DFT results

At the WC level, the (110) surface of ZrTiN2 (space group P4/mmm) (11.0 Å film) shows a density of states within about 0.2 eV of the Fermi energy of 0.415 states/eV per atom.